Simulation summary

formula; symmetry; case; functional; calculated smallest direct gap [eV]
CH3SiNO; #62; at 6 GPa; evGW0@r²SCAN; 8.715
HfNb2WO10; #75; at 10 GPa; PBEsol; 1.797